Calculated properties

formula  symmetry  case  functional  result
YSiBr  P4/nmm  -  r2SCAN  density 4.52 g/cm³; energy above competing phases 110 meV/atom; cohesive energy 4.64 eV/atom; states at Fermi level 0.26 per eV per atom
BeZnO2  Pmc21  -  r2SCAN+rVV10  magnetic moment 0.0 μB per atom
KZrSe2  R-3m  (10-14) surface  r2SCAN  surface energy 0.3 J/m²
Al–0.24% Ca with a grain size of 60 nm and Σ5(310) grain boundaries  -  -  Ours   (PBE) with saddles  solute left in the grains 0.027 at%; segregation energy -1.43 eV